DFT results

Within MACE-MPA-0 (machine-learned potential), Ag5Zn3 [Cmmm] (remark: without LO-TO splitting) is found to have a highest phonon wavenumber at q = 0 (without LO–TO splitting) of 158 cm⁻¹.